First-principles data

formula & symmetry & theory & V/N [Å^3/atom] \\
\hline
CdAl$_4$Sb$_4$S & R3m & r2SCAN & 28.7 \\